Simulation summary

Crystal & Symmetry & Case & Functional & Remark & Result \\
\hline
rhombohedral Ba₄SSe₃ & R3̄m, rhombohedral & - & r²SCAN & - & atomic volume 35.7 Å³/atom \\
rhombohedral Ti₂NbCo₆Ni₃ & R3m, rhombohedral & - & r²SCAN & - & bulk modulus K 234 GPa \\
tetragonal Mn₃FeAl₄ & P4/mmm, tetragonal & - & PBEsol+SOC & - & net magnetization 0.75 μB per atom \\
CaYZn2Ga2 & P-3m1 & +2% biaxial strain in the (0001) plane & r²SCAN & - & lattice strain Δd/d0 of the (0001) planes -1.665 % \\
orthorhombic InOBr (indium oxide bromide) & Pmmn, orthorhombic & constrained to the TlOBr lattice & PET-OMAD-S+D3(BJ) (machine-learned potential) & - & Hill shear modulus 18.20 GPa; isotropic Young's modulus in the Voigt–Reuss–Hill (VRH) scheme 43.07 GPa; Poisson's ratio (Hill) 0.183 \\
cubic Pb₃SnO & Pm3̄m, cubic & - & MACE-MPA-0 (machine-learned potential) & without LO-TO splitting & maximum zone-center phonon frequency (no LO-TO splitting) 85 cm⁻¹ \\
Ba5SrLa2Sn8 & I4/mmm & - & MS-B86bl & - & average DOS within approximately ±0.4 eV of the Fermi level 0.611 states/eV per atom \\
monoclinic Mo₂WIn₃O₁₂ & C2/m, monoclinic & - & SevenNet-l3i5 (machine-learned potential) & - & lowest zone-center optical phonon frequency (negative if imaginary) 76.03 cm⁻¹ \\